Q: What does PBEsol ΔSCF on r2SCAN+rVV10 geometries give for a surface Ru atom (bonded to 9 Ru, and to 2 C of the adsorbate; 0.1 Å above the adsorbate-free surface's top heavy atom; one of 2 alike) beside intact adsorbed HfCp2Cl2 on bare Ru(0001) (coverage 0.99 per nm²) (remark: its lab check passed, but had no case like this; partly dissociated, with a bond stretched by over 18%)?
A: The core-level Ru 3d5/2 binding energy (from the Fermi level, calibrated to one measured line) is 279.75 eV and the core-level Ru 3d5/2 binding-energy shift (relative to the substrate's own line) is -0.25 eV.